Cr3Sc2Si4 [P2_1/c] by r²SCAN → PDOS(EF) of scandium 3d orbitals per eV per atom of Sc 0.20, PDOS(EF) of chromium 3d orbitals per eV per atom of Cr 0.36, PDOS(EF) of silicon 3p orbitals per eV per atom of Si 0.046
GaTiZr [P6_3/mmc] by r²SCAN → PDOS(EF) of zirconium 4d orbitals per eV per atom of Zr 0.99, PDOS(EF) of titanium 3d orbitals per eV per atom of Ti 1.27, PDOS(EF) of gallium 4s orbitals per eV per atom of Ga 0.018, PDOS(EF) of gallium 4p orbitals per eV per atom of Ga 0.16
GaTi6Ge [P-6m2] by r²SCAN → PDOS(EF) of titanium 3d orbitals per eV per atom of Ti 0.64, PDOS(EF) of gallium 4s orbitals per eV per atom of Ga 0.006, PDOS(EF) of gallium 4p orbitals per eV per atom of Ga 0.22, PDOS(EF) of germanium 4s orbitals per eV per atom of Ge 0.007, PDOS(EF) of germanium 4p orbitals per eV per atom of Ge 0.17
Rh2Sc7Se2 [Imm2] by r²SCAN → PDOS(EF) of scandium 3d orbitals per eV per atom of Sc 0.82, PDOS(EF) of rhodium 4d orbitals per eV per atom of Rh 0.19, PDOS(EF) of selenium 4p orbitals per eV per atom of Se 0.028
Mg4Rh3Pd [I4/mmm] by r²SCAN → PDOS(EF) of rhodium 4d orbitals per eV per atom of Rh 0.67, PDOS(EF) of palladium 4d orbitals per eV per atom of Pd 0.20
Al8Zr3Hf [P3m1] by r²SCAN → PDOS(EF) of hafnium 5d orbitals per eV per atom of Hf 0.65, PDOS(EF) of zirconium 4d orbitals per eV per atom of Zr 0.74, PDOS(EF) of aluminum 3p orbitals per eV per atom of Al 0.048
Zn5CuY6 [Cmmm] by r²SCAN → PDOS(EF) of yttrium 4d orbitals per eV per atom of Y 1.21, PDOS(EF) of copper 3d orbitals per eV per atom of Cu 0.14, PDOS(EF) of zinc 3d orbitals per eV per atom of Zn 0.019
AlTb3 [Pm-3m] by r²SCAN → PDOS(EF) of terbium 5d orbitals per eV per atom of Tb 1.12, PDOS(EF) of aluminum 3p orbitals per eV per atom of Al 0.21
Pd4NiSe8 [R-3m] by r²SCAN → PDOS(EF) of nickel 3d orbitals per eV per atom of Ni 0.17, PDOS(EF) of palladium 4d orbitals per eV per atom of Pd 0.20, PDOS(EF) of selenium 4p orbitals per eV per atom of Se 0.22
Pr7SiBr12 [R-3] by r2SCAN+rVV10 → PDOS(EF) of praseodymium 5d orbitals per eV per atom of Pr 1.00, PDOS(EF) of silicon 3p orbitals per eV per atom of Si 0.024, PDOS(EF) of bromine 4p orbitals per eV per atom of Br 0.050
CaSb [P-62m] by r2SCAN+rVV10 → PDOS(EF) of calcium 3d orbitals per eV per atom of Ca 0.091, PDOS(EF) of antimony 5s orbitals per eV per atom of Sb 0.023, PDOS(EF) of antimony 5p orbitals per eV per atom of Sb 0.26
CuNi3Co [R3m] by r²SCAN → PDOS(EF) of cobalt 3d orbitals per eV per atom of Co 0.91, PDOS(EF) of nickel 3d orbitals per eV per atom of Ni 0.96, PDOS(EF) of copper 3d orbitals per eV per atom of Cu 0.15
Pd4La3Sb4 [Immm] by r²SCAN → PDOS(EF) of lanthanum 5d orbitals per eV per atom of La 0.57, PDOS(EF) of lanthanum 4f orbitals per eV per atom of La 0.063, PDOS(EF) of palladium 4d orbitals per eV per atom of Pd 0.21, PDOS(EF) of antimony 5s orbitals per eV per atom of Sb 0.013, PDOS(EF) of antimony 5p orbitals per eV per atom of Sb 0.24
Pt2RhMg3 [P4/mmm] by r²SCAN → PDOS(EF) of rhodium 4d orbitals per eV per atom of Rh 0.38, PDOS(EF) of platinum 5d orbitals per eV per atom of Pt 0.18
IrSr3Ba [Pmn2_1] by r2SCAN+rVV10 → PDOS(EF) of barium 5d orbitals per eV per atom of Ba 0.77, PDOS(EF) of strontium 4d orbitals per eV per atom of Sr 0.51, PDOS(EF) of iridium 5d orbitals per eV per atom of Ir 0.14
Bi2SnIn2Sr [Pmc2_1] by r2SCAN+rVV10 → PDOS(EF) of strontium 4d orbitals per eV per atom of Sr 0.18, PDOS(EF) of indium 5s orbitals per eV per atom of In 0.062, PDOS(EF) of indium 5p orbitals per eV per atom of In 0.25, PDOS(EF) of tin 5s orbitals per eV per atom of Sn 0.068, PDOS(EF) of tin 5p orbitals per eV per atom of Sn 0.29, PDOS(EF) of bismuth 6s orbitals per eV per atom of Bi 0.032